DFT results

compound, system, method, remark, ETS − EIS without zero-point energy [eV]
inward diffusion of boron at the Si-terminated (021) surface of C49 TiSi2, "axes a < c < b, 1.2 B atoms/nm², from its most stable site up to 2.37 Å deep to that 2.37 to 4.73 Å deep", BEEF-vdW on rescaled rev-vdW-DF2 geometries, "not checked against measurements; the real surface would probably be partly covered by its own adatoms; metastable, as a structure with a displaced host atom lies lower; the saddle leads to a state with a displaced host atom; not the effective barrier, as the route passes a lower minimum that would trap the atom", 0.97
outdiffusion of fluorine at the ScSi(010) surface with Sc termination, "b > a > c, F adlayer at 5.2 atoms nm⁻², 3 per cell, its weakest-bound atom from the most stable site 2.15–4.3 Å deep to the most stable site no deeper than 2.15 Å, other adatoms left on the surface", RPBE on rescaled rev-vdW-DF2 geometries, "not checked against measurements; not the effective barrier, as the route passes a lower minimum that would trap the atom", 1.65
H penetration into Al-terminated θ-CuAl2(001), "most weakly bound atom of a 9.6 atoms/nm² H adlayer (7 per cell), the rest remaining adsorbed, from its most stable subsurface site within 2.15 Å of the surface to its most stable site at a depth of 2.15–5 Å", rev-vdW-DF2, "not checked against measurements; a lower minimum on the outer side makes the barrier from there higher; the saddle leads to a state with another adatom moved; not the effective barrier, as the route passes a lower minimum that would trap the atom", 0.55
outdiffusion of phosphorus at the CoSi2(111) surface with Si termination, "phosphorus at 2.0 atoms per nm², moving from its lowest energy minimum at depths of 2.58 to 5.16 Å to its lowest at depths up to 2.58 Å", RPBE on rescaled rev-vdW-DF2 geometries, "not checked against measurements; the thin clean slab is slightly more stable with its upper planes slid; metastable, as a structure with a displaced host atom lies over 1 eV lower; a whole plane shifted sideways, so it may depend on the slab's size; the saddle leads to a state with a displaced host atom; not the effective barrier, as the route passes a lower minimum that would trap the atom", 0.55
outward diffusion of Si at the Al-terminated Al3Ti(110) surface, "1.4 Si atoms/nm², from its most stable site up to 2.15 Å deep to that on the surface", rev-vdW-DF2, "not checked against measurements; metastable, as a structure with a displaced host atom lies over 1 eV lower; the saddle leads to a state with a displaced host atom; not the effective barrier, as the route passes a lower minimum that would trap the atom", 0.14
outward diffusion of O at the Pd(100) surface, "1.6 O atoms/nm², from its most stable site 2.15 to 4.3 Å deep to that up to 2.15 Å deep", BEEF-vdW on rescaled rev-vdW-DF2 geometries, "not checked against measurements; not the effective barrier, as the route passes a lower minimum that would trap the atom", 0.67
F diffusion in Rh toward the stepped (211) surface, "fluorine at 1.4 atoms per nm², moving from its lowest energy minimum at depths of 2.15 to 4.3 Å to its lowest at depths up to 2.15 Å", r2SCAN+rVV10 on rescaled rev-vdW-DF2 geometries, "not checked against measurements; the slab may have a lower magnetic state; metastable, as a structure with a displaced host atom lies lower; the saddle leads to a state with a displaced host atom; not the effective barrier, as the route passes a lower minimum that would trap the atom", 0.22
outdiffusion of oxygen at the RuAl(100) surface with Al termination, "least tightly bound of 4 adsorbed O per cell (5.6 per nm²), returning to its most stable surface site from its most stable site up to 2.15 Å below, with the others kept on the surface", RPBE on rescaled rev-vdW-DF2 geometries, "not checked against measurements; metastable, as a structure with another adatom moved lies lower; the saddle leads to a state with another adatom moved; not the effective barrier, as the route passes a lower minimum that would trap the atom", 0.27
outdiffusion of atomic chlorine at the aluminum/scandium-terminated Al3Sc(111) surface, "1.1 Cl per nm², outward diffusion, most stable site at 2.15–4.3 Å depth to most stable site on the surface", RPBE on rescaled rev-vdW-DF2 geometries, "not checked against measurements; a host atom moved far off its site; the saddle leads to a state with a displaced host atom; not the effective barrier, as the route passes a lower minimum that would trap the atom", 0.10
inward diffusion of N at the Si-terminated tetragonal MoSi2(112) surface, "1.2 N atoms/nm², from its most stable site up to 2.15 Å deep to that 2.15 to 4.3 Å deep", BEEF-vdW on rescaled rev-vdW-DF2 geometries, "not checked against measurements; not the effective barrier, as the route passes a lower minimum that would trap the atom", 1.37
outdiffusion of atomic hydrogen at the cobalt/silicon-terminated CoSi(100) surface, "hydrogen at 1.3 atoms per nm², moving from its lowest energy minimum at depths of 2.15 to 4.3 Å to its lowest at depths up to 2.15 Å", rev-vdW-DF2, "not checked against measurements; not the effective barrier, as the route passes a lower minimum that would trap the atom", 0.31
outward diffusion of N at the Al/Ni-terminated NiAl(110) surface, "the most weakly bound atom of an adsorbed layer of 10.0 N atoms/nm² (7 per cell), with the others left on the surface, from its most stable site up to 2.15 Å deep to that on the surface", BEEF-vdW on rescaled rev-vdW-DF2 geometries, "not checked against measurements; the layer reconstructs the surface, and other reconstructions may be lower; not the effective barrier, as the route passes a lower minimum that would trap the atom", 0.86